Computed values

HSE06 run on m-HfO2, nickel interstitial defect (Ni_{i}), charge +3, spin 1/2, about C1 symmetry, nucleus: Hf with 7 O at 2.02 to 2.23 Å and 1 Ni at 2.56 Å, 2.56 Å from the atom with the most spin (remark: hardly checked against measurements for such a metal; the isotropic part lacks core polarization) finished: principal ¹⁷⁷Hf hyperfine value (smallest in size) = -2.13 MHz, principal ¹⁷⁷Hf hyperfine value (middle in size) = -2.86 MHz, principal ¹⁷⁷Hf hyperfine value (largest in size) = -3.64 MHz